DFT results

According to r²SCAN, an O atom (bonded to 1 Ga and 2 Zn; 3.16 Å from the defect) at interstitial H (charge +1; as a hydroxyl; nearest metals Ga at 2.4 Å, Zn at 2.6 Å, Ga at 2.6 Å, Ga at 3.1 Å and Zn at 3.1 Å) in amorphous form of InGaZnO₄ (remark: not checked against measurements; a learned potential made the glass; without the cell's charged background, about 0.2 eV higher per unit of positive charge; with the core hole its sign may differ) has an initial-state O 1s core-level shift (CLS) from the mean O binding energy in the defect-free film of -0.32 eV and an initial-state contribution to the O 1s binding energy shift, referenced to the same atom with no defect present of 0.06 eV.